First-principles data

Task: estimate the r²SCAN result for Ga5AgTe8 [P-42m].
Answer: ρ 5.566 g/cc, average nearest-neighbour interatomic distance 2.638 angstrom, unit-cell parameter a 5.959 angstrom, c-axis lattice parameter 12.41 angstrom and mean distance d_avg of the 4 nearest atoms from the Ag site 2.770 angstrom

Q: What does r²SCAN give for Mg3Sn3S5Te [P3m1]?
A: The ρ is 3.447 g/cc, the average nearest-neighbour interatomic distance is 2.583 angstrom, the unit-cell parameter a is 4.034 angstrom, the c-axis lattice parameter is 24.51 angstrom and the mean distance d_avg of the 4 nearest atoms from the Sn site is 2.946 angstrom.

Q: What does r²SCAN give for CsZnSb [F-43m]?
A: The ρ is 5.018 g/cc, the average nearest-neighbour interatomic distance is 3.252 angstrom, the unit-cell parameter a is 7.510 angstrom and the mean distance d_avg of the 4 nearest atoms from the Cs site is 3.252 angstrom.

Q: What does r²SCAN give for NaMgBO3 [P-1]?
A: The ρ is 2.788 g/cc, the average nearest-neighbour interatomic distance is 1.621 angstrom, the unit-cell parameter a is 5.421 angstrom, the b is 5.455 angstrom, the c-axis lattice parameter is 5.730 angstrom and the mean distance d_avg of the 4 nearest atoms from the Na site is 2.312 angstrom.

Q: What does HSE give for Ga2ZnTe2Se2 [C2]?
A: The ρ is 5.275 g/cc, the average nearest-neighbour interatomic distance is 2.502 angstrom, the unit-cell parameter a is 8.128 angstrom, the b is 11.35 angstrom, the c-axis lattice parameter is 5.827 angstrom and the β (conventional cell) is 133.6 degrees.

Q: What does r²SCAN give for Al4PdRu3 [Im-3m]?
A: The ρ is 8.032 g/cc, the average nearest-neighbour interatomic distance is 2.590 angstrom, the unit-cell parameter a is 5.982 angstrom, the average distance d_avg from Pd to the 8 nearest atoms is 2.590 angstrom and the average distance d_avg from Ru to the 8 nearest atoms is 2.590 angstrom.

Q: What does HSE give for ordered Ga0.5Al0.5P [R3m]?
A: The ρ is 3.218 g/cc, the average nearest-neighbour interatomic distance is 2.367 angstrom, the unit-cell parameter a is 3.869 angstrom, the c-axis lattice parameter is 37.90 angstrom and the mean distance d_avg of the 4 nearest atoms from the P site is 2.369 angstrom.

Q: What does r²SCAN give for Au3GeS4 [I-42m]?
A: The ρ is 7.525 g/cc, the average nearest-neighbour interatomic distance is 2.343 angstrom, the unit-cell parameter a is 5.608 angstrom, the c-axis lattice parameter is 11.11 angstrom and the mean distance d_avg of the 4 nearest atoms from the Au site is 2.478 angstrom.